Simulation summary

We ran r2SCAN on cubic CoAl (cobalt aluminide) in Pm-3m, cubic ((110) biaxial tension, equal in-plane strains, zero out-of-plane normal stress) (remark: run without spin, though a magnetic state lies lower at the highest stress) and found that its average in-plane true stress at 0.8% biaxial strain is 3.45 GPa, its average in-plane true stress at 2% biaxial strain is 8.07 GPa, its average in-plane true stress at 4% biaxial strain is 14.4 GPa, its average in-plane true stress at 6% biaxial strain is 19.3 GPa, its average in-plane true stress at 8% biaxial strain is 22.8 GPa and its average in-plane true stress at 10% biaxial strain is 25.4 GPa. When hexagonal Co (cobalt) in P6$_3$/mmc, hexagonal ((10-10) biaxial tension, equal in-plane strains, zero out-of-plane normal stress) is calculated with PBEsol, the average in-plane true stress at 0.8% biaxial strain is 3.38 GPa, the average in-plane true stress at 2% biaxial strain is 8.05 GPa, the average in-plane true stress at 4% biaxial strain is 14.5 GPa and the average in-plane true stress at 6% biaxial strain is 19.7 GPa.